Simulation summary

## ordered ZrPdCuGa0.5Al0.5 (space group P-4m2, #115)
BEEF-vdW results
computed band gap: 0.00 eV

## SrAu6Si (space group R-3m, #166), (10-10)-oriented surface, 9.7 Å slab
vdW-DF2 results
computed band gap: 0.00 eV

## BaYAg2 (space group P4/mmm), (110) surface, 5.3 Å film
r2SCAN results
computed band gap: 0.00 eV

## CaAuZn3 (space group I4mm, #107)
HSE06 results
computed band gap: 0.00 eV

## CrAl2 (space group I41/amd, #141), (001)-oriented surface, 5.8 Å slab
HSE06 results
computed band gap: 0.00 eV

## Ir8Rh2Co (space group C2/m, #12)
HISS results
computed band gap: 0.00 eV

## BeHgS2 (space group R3m, #160), (11-20)-oriented surface, 5.6 Å slab
MS-PBEl results
computed band gap: 2.02 eV

## BeCN2 (space group I-4m2, #119), (100)-oriented surface, 11.8 Å slab
LDA results
computed band gap: 3.80 eV

## Fe5Ga (space group C2/m, #12), (100)-oriented surface, 10.3 Å slab
HSE06 results
computed band gap: 0.00 eV

## Cu2Ge3O8 (space group C2/m), (100) surface, 9.6 Å film
PBEsol results
remark: not the ground state
computed band gap: 0.00 eV

## Pt3Pd2 (space group I4/mmm, #139), (110)-oriented surface, 3.9 Å slab
HSEsol results
computed band gap: 0.00 eV

## Bi2Ge2O7 (space group C2/m, #12)
r2SCAN results
computed band gap: 2.43 eV

## ZrIrAs (space group P-6m2), (11-20) surface, 10.8 Å film
PBEsol results
computed band gap: 0.00 eV

## Ag2CdSnS3Se (space group Cm, #8)
HSE06 results
computed band gap: 1.22 eV

## CoNi2Cu (space group R-3m)
HSE06 results
computed band gap: 0.00 eV

## InGaSe2 (space group Imm2)
LDA results
computed band gap: 0.47 eV